Pb2ZrTiO6 [I4/m], +1.2% biaxial strain in the (001) plane
functional: GGA-PBEsol
strain-induced change in total energy: 3.194 meV atom⁻¹
average in-plane stress (tensile positive): 3.335 GPa

scandium aluminum nitride Sc₂AlN₃ [C2/c], +1.5% biaxial strain in the (100) plane
functional: PET-MAD-S 1.6 (machine-learned potential)
strain-induced change in total energy: 7.365 meV atom⁻¹
average in-plane stress (tensile positive): 7.302 GPa

intermetallic NiAuSn₈ [C222], +3% biaxial strain in the (001) plane
functional: r²SCAN
remark: doubtful
strain-induced change in total energy: 15.18 meV atom⁻¹

WMoS3Se [P3m1], -1.6% biaxial strain in the (0001) plane
functional: LDA
strain-induced change in total energy: 8.909 meV atom⁻¹
average in-plane stress (tensile positive): -4.946 GPa

ZrSnSe₃Te, 2D sheet, +1.5% biaxial strain in its plane
functional: PET-OMAD-S (machine-learned potential)
strain-induced change in total energy: 3.820 meV atom⁻¹
average in-plane stress (tensile positive): 0.923 N/m

SiO2 [Pna21], +3.6% uniaxial strain along [001]
functional: Tersoff (force field)
strain-induced change in total energy: 6.064 meV atom⁻¹
σ (uniaxial, tension positive): 3.555 GPa

β-Sb₂O₃, +4.5% biaxial strain in the (001) plane, other dimensions held
functional: GGA-PBEsol
remark: doubtful
strain-induced change in total energy: 13.13 meV atom⁻¹

t-HfO₂, +3% uniaxial strain along [100]
functional: LDA
strain-induced change in total energy: 7.550 meV atom⁻¹
σ (uniaxial, tension positive): 7.819 GPa